When a surface Ta atom (bonded to 5 N, and to C of the adsorbate; 0.6 Å below the adsorbate-free surface's top heavy atom; one of 2 alike) beside reacted CF2 (split into C (on N and Ta) and 2 × F (on Ta)) on clean c-TaN(100) with a distorted structure (surface coverage 0.65 nm⁻²) is calculated with r²SCAN ΔSCF on r²SCAN+rVV10 geometries (remark: its lab check passed, but had no case like this; the thin slab distorts; the surface is metastable, as it has a lower form; the slab is probably too thin, so it may be 0.4 eV off; other products may be lower), the Ta 4f7/2 core-level shift with respect to the substrate line is 0.03 eV, the Ta 4f7/2 initial-state shift vs. the substrate line is -0.14 eV and the relaxation contribution to the Ta 4f7/2 chemical shift with respect to the substrate peak is 0.17 eV.